{"compound": "a-InGaZnO4 cooled at a rate of 270 × 10¹² K/s", "system": "O atom (bonded to 2 Ga and 1 Zn; 2.67 Å from the defect) at an O vacancy holding one H (charge -1; as H on metal; the missing O was bonded to 1 In, 1 Ga and 2 Zn; nearest metals Ga at 1.9 Å, In at 2.2 Å, Zn at 2.2 Å, Zn at 2.7 Å and Zn at 3.6 Å)", "method": "HSE06 on r2SCAN geometries", "remark": "such values missed their lab check; a learned potential made the glass; it may ionize in a larger cell; metals trap two of the electrons, and in HSE06 such forms are almost never as stable as charge +1", "oxygen-17 quadrupolar coupling C_Q [MHz]": 4.92}